First-principles data

* HfO$_4$Zr (Pc), defect pair of interstitial hydrogen and tungsten replacing hafnium (H$_{i}$–W$_{Hf}$), polar orthorhombic phase, Hf and Zr in alternate (001) planes, charge 0, C1 symmetry, local vibrational mode: the 3rd highest of 3: RPBE at r²SCAN's lattice harmonic frequency ω 1165 1/cm
* hexagonal La$_2$O$_3$ (P$\bar{3}$m1), zirconium replacing lanthanum (ZrLa), charge 0, spin 1/2, about Cs symmetry, nucleus: Zr with 5 O at 2.06 to 2.17 Å, part of the defect and with the most spin: PBEsol on HSE06 geometries (remark: hardly checked against measurements for such a metal; this charge is never the stable one; much of the isotropic part may be the PAW potential's error; the isotropic part is numerically unsure by about 3 MHz; the orbital term is left out, and may be large; the isotropic part lacks core polarization) isotropic ⁹¹Zr HFCC -42.6 MHz
* free-standing (111)-cut slab of CaF₂-type CeO$_2$ (Fm-3m) containing 5 cation planes, 3 O replaced by NH on each surface per 51 Å² cell: PBEsol on r²SCAN+rVV10 geometries (remark: not checked against measurements; sensitive to the arrangement of H) absolute electrostatic potential energy difference between the vacuum regions on either side of the slab 0.00 eV
* OH/NH-terminated β-Si$_3$N$_4$(0001) with 6.0 OH nm⁻² and 6.0 NH nm⁻², C atom (bonded to 3 H and C; C-C 1.53 Å; one of 2 alike) of intact adsorbed AlEt3, coverage 0.67 × 10¹⁴ cm⁻²: r²SCAN+rVV10 (remark: the surface is metastable, as it has a lower form) internuclear distance of the carbon-hydrogen bond 1.09 Å, height h above the top non-H atom of the adsorbate-free slab 3.7 Å
* SiI2 adsorbed on Si-terminated Mo3Si(110) precovered with 5.9 O per nm², 1.35 nm² cell: rev-vdW-DF2 (remark: the layer rearranges into a higher form than its reference, and a lower one may exist; an adsorbed state may be short-lived) shortest adsorbate-to-substrate I–Mo bond distance 2.93 Å, shortest Si(adsorbate)–Si(surface) bond length 2.34 Å, shortest adsorbate-to-substrate Si–Mo bond distance 2.48 Å, longest intra-adsorbate I-Si bond length 2.69 Å
* amorphous ternary oxide containing indium and gallium in a mole ratio of 2 to 1, O atom (bonded to 3 In; 3.84 Å from the defect) at an O vacancy (charge 0; the missing O was bonded to 2 In and 1 Ga; nearest metals Ga at 1.6 Å, In at 1.9 Å, In at 2.6 Å, Ga at 3.1 Å and In at 3.6 Å): DFT (r2SCAN) (remark: not checked against measurements; a learned potential made the glass; with the core hole its sign may differ) initial-state ΔBE(O 1s) vs. the O mean in the defect-free film -0.90 eV, initial-state O 1s core-level binding energy shift relative to the same atom in the defect-free structure -0.06 eV
* amorphous HfO$_2$ surface with F at an areal density of 6.7 atoms/nm², surface Hf atom (bonded to 5 O and F, and to Cl of the adsorbate; 3.4 Å below the adsorbate-free surface's top heavy atom) beside intact adsorbed SiMe3Cl, coverage 0.84 × 10¹⁴ cm⁻²: PBEsol ΔSCF on r²SCAN+rVV10 geometries (remark: its lab check passed, but had no case like this; one small patch, and a learned potential made the glass; the surface is metastable, as it has a lower form; its calibration, in a metal, may not carry over; less sure for a transition metal in a compound) Hf 4f7/2 core ionization energy (relative to the vacuum level of the surface with no adsorbate, calibrated using one experimental peak) 22.19 eV
* orthorhombic antipolar Hf$_{0.5}$Zr$_{0.5}$O$_2$ (space group No. 61, Pbca) containing uncompensated oxygen vacancies on 1.56% of the O sublattice, in-plane cell vectors of the polar phase's (111) plane scaled by 0% biaxial strain, own orientation of lowest energy, one special quasi-random Hf$_{16}$Zr$_{16}$O$_{63}$ cell: DFT-LDA (remark: not checked against measurements) relative energy (polar Pca2_1 film = 0) -17.0 meV per formula unit
* gas-to-solid reaction forming one CoSi$_2$(s) from Co(CO)$_4$(g) and 6 SiH$_2$I$_2$(g), with 4 SiHI$_3$(g), 4 CO(g) and 4 H$_2$(g) as by-products: RPBE//rev-vdW-DF2 (remark: this method missed its lab check, putting depositions too far uphill) reaction energy (electronic) 1.07 eV, ΔG$_{rxn}$ (200 °C, each gas at 1 bar) -1.78 eV, ΔG$_{rxn}$ (300 °C, each gas at 1 bar) -2.31 eV, ΔG$_{rxn}$ (400 °C, each gas at 1 bar) -2.85 eV
* amorphous ternary oxide containing indium and zinc in a mole ratio of 5 to 1, O atom (bonded to 4 In at 2.12 to 2.25 Å), undefected host, quenched structure no. 6: HSE06 on r²SCAN geometries (remark: such values missed their lab check; a learned potential made the glass; the sign means little, as η is near 1) ¹⁷O NMR quadrupolar coupling parameter C_Q 1.35 MHz
* interstitial hydrogen near the interface between amorphous Al$_2$O$_3$ and the underlying amorphous SiO$_2$, distance to interface 1 = 1.5 Å, in a-Al$_2$O$_3$, CN(O) = 1 at q = +1, CN(Al) = 2 at q = -1, E$_F$ - E$_{VBM}$(a-Al$_2$O$_3$) = 0, μ referenced to H$_2$ molecules: hybrid DFT (HSE06) (remark: one site in one model; its depth differs with its charge; not checked against measurements) E$_{form}$(q = +1) -3.13 eV, E$_{form}$(q = -1) 4.48 eV
* orthorhombic MgO$_2$Zn (Pmc2$_1$), palladium replacing zinc (PdZn), ordered compound, μ$_i$ set to the pure elements: rev-vdW-DF2 with HSE06 band edges (remark: not checked against measurements) ΔH$_f$ (E$_F$ = E$_{VBM}$ + E$_g$/2) 4.44 eV, lowest-formation-energy charge state at midgap 0.00 e
* ferroelectric Pca2_1 ZrO$_2$(001) film sandwiched between W(110) electrodes under short-circuit conditions, monodomain film of 10 cation layers, body-centered cubic tungsten strained to match it, abrupt interfaces, cubic fluorite as the nonpolar reference: RPBE on r²SCAN+rVV10 geometries (remark: the same calculation in HSE06 missed its lab check) n-type SBH (polarization away from the interface) 1.41 eV, Schottky barrier for electrons Φ$_{Bn}$ (P toward the contact) 1.69 eV, hole injection barrier at the electrode from which the polarization points away 2.53 eV, hole barrier height for polarization directed toward the interface 2.25 eV
* amorphous ternary oxide containing gallium and zinc in a mole ratio of 2 to 1, O atom (bonded to 3 Ga; 3.26 Å from the defect) at interstitial H (charge -1; as a hydroxyl; nearest metals Zn at 2.4 Å, Ga at 2.4 Å, Ga at 2.4 Å, Zn at 2.5 Å and Ga at 2.6 Å): DFT (r2SCAN) (remark: not checked against measurements; a learned potential made the glass; metals trap two of the electrons; includes a lasting rearrangement of the glass; without the cell's charged background, about 0.2 eV higher per unit of positive charge; with the core hole its sign may differ) initial-state ΔBE(O 1s) vs. the O mean in the defect-free film 0.50 eV, initial-state O 1s core-level binding energy shift relative to the same atom in the defect-free structure -0.20 eV
* hexagonal NbSi$_2$ (P6$_2$22), vacancy-mediated migration of iron, substitutional on the Nb site, paired with V_Nb: PBEsol on r²SCAN geometries local magnetic moment on Fe in the most stable configuration 0 μ_B
* H loss from adsorbed CH$_3$CH$_2$I to give CH$_2$CH$_2$I* and H* on Mo(110) after preadsorption of 2.3 C5H5 per nm², cell cross-section 1.75 nm^2: harmonic transition-state theory on r²SCAN+rVV10//rev-vdW-DF2 (remark: the same calculation in rev-vdW-DF2 missed its lab check on clean surfaces' barriers; an adsorbed state may be short-lived; the saddle is mainly another motion than the bond's breaking; further bonds break past the saddle) log10 of the reverse reaction rate per site in s⁻¹ at unit coverages and 300 °C 11.5